Simulation summary

| compound | symmetry | functional | remark | result |
|---|---|---|---|---|
| Bi2PtPd4 | No. 12 | r²SCAN | metallic, and in good metals electrons carry most of the heat | bulk/shear modulus ratio 4.42; longitudinal sound velocity 3.57 km/s; transverse speed of sound 1.49 km/s; Debye sound velocity v_D 1.68 km/s; Debye temperature T_D 188 K; minimum lattice thermal conductivity 0.51 W m-1 K-1 |
| CuAg14Zn | Amm2 | r²SCAN | - | ΔE_f 0.02 eV per atom |
| Co2BaO4 | No. 59 | r2SCAN + spin-orbit coupling | - | spin splitting of the valence band 0.00 meV; valence-band spin-splitting coefficient α 0.00 eV Å; conduction-band spin splitting 0.00 meV; CB spin-splitting coefficient α 0.00 eV Å |
| NbLi2OF5 | No. 5 | r2SCAN shifted to the HSE06 gap | - | direct-transition absorption onset at α = 1 × 10⁴ cm⁻¹ 6.64 eV; calculated optical absorption onset relative to E_g 0.07 eV; direct-transition absorption onset at α = 10 × 10⁴ cm⁻¹ 7.47 eV; direct absorption coefficient at 589 nm 0.00 per μm; photovoltaic efficiency limit of a 0.5 μm film from direct optical transitions 0.0 % |
| AlPtPr | No. 62 | r²SCAN | - | reflectance (λ = 450 nm) 48 %; reflectance (λ = 550 nm) 52 %; reflectance (λ = 633 nm) 56 %; reflectance (λ = 650 nm) 57 % |
| Pd4Mg3As | No. 166 | r²SCAN | - | bulk elastic modulus 114 GPa |
| Y3CaTe4 | No. 65 | r2SCAN+rVV10 | - | mean Bader charge on calcium atoms 1.39 e; mean Bader charge on yttrium atoms 1.65 e; mean Bader charge on tellurium atoms -1.59 e |
| NiLaSb2 | No. 129 | r²SCAN | - | plasma frequency ω_p 3.67 eV; Fermi velocity v_F (rms) 4.40 ×10⁵ m/s; product of resistivity and mean free path 18.2 ×10⁻¹⁶ Ω m²; minimum plasma frequency 1.66 eV; ħω_p (max) 4.34 eV; ρλ product along the best axis 13.4 ×10⁻¹⁶ Ω m² |